DFT results

* MoO6Zr2 (space group P-1, triclinic): r2SCAN+U effective density of states at the valence band edge at 300 K 1.1e+20 cm⁻³, VB1–VB2 splitting in the spin channel of the VBM 0.39 eV, energy separation between the spin-up and spin-down valence-band maxima 1.45 eV
* FLaPo (space group P63/mmc, hexagonal): r²SCAN hole effective mass in the ab plane 0.75 mₑ, c-axis hole effective mass 1.0 mₑ
* Y2Ir3PdGe4 (space group P-4m2): r²SCAN DOS at E_F with SOC 0.46 per eV per atom
* Hg (space group R-3m): r²SCAN bandwidth of hyperbolic dispersion 0.00 eV, mean imaginary dielectric constant ε₂ due to interband transitions at wavelengths of 800 to 2500 nm 2.1